First-principles data

When the gas-phase reaction Sn(OtBu)4 → Sn(OtBu)3 + OtBu is calculated with PBE0-D3(BJ), the reactant Sn-O distance to the leaving group is 1.950 angstrom, the total bond order to the leaving ligand (Wiberg-Mayer analysis) is 0.73, the relaxed bond force constant k_relaxed for the bond that dissociates is 321 N/m, the net charge on the dissociating ligand in the undissociated reactant from Bader analysis is -0.61 e and the vertical bond dissociation energy, electronic energy only is 338 kJ/mol.
We ran PBE0-D3(BJ) on the gas-phase reaction SnH3(OEt) → SnH3 + OEt and found that its reactant Sn-O distance to the leaving group is 1.969 angstrom, its total bond order to the leaving ligand (Wiberg-Mayer analysis) is 0.72, its relaxed bond force constant k_relaxed for the bond that dissociates is 317 N/m, its net charge on the dissociating ligand in the undissociated reactant from Bader analysis is -0.65 e and its vertical bond dissociation energy, electronic energy only is 329 kJ/mol.
When the gas-phase reaction SnCl3(OEt) → SnCl3 + OEt is calculated with PBE0-D3(BJ), the reactant Sn-O distance to the leaving group is 1.933 angstrom, the total bond order to the leaving ligand (Wiberg-Mayer analysis) is 0.76, the relaxed bond force constant k_relaxed for the bond that dissociates is 348 N/m, the net charge on the dissociating ligand in the undissociated reactant from Bader analysis is -0.56 e and the vertical bond dissociation energy, electronic energy only is 304 kJ/mol.